Calculated properties

* TmCuSn (F-43m): PBE density 8.83 g/cc, density of states at the Fermi energy 0.15 per eV per atom
* CrB-type nickel monoboride: PBE density 7.13 g/cc, energy relative to competing phases 4 meV per atom, cohesive energy of the solid 5.75 eV atom⁻¹, density of states at the Fermi energy 0.29 per eV per atom; vs observed: density 7.13 g/cm³ (CrB type)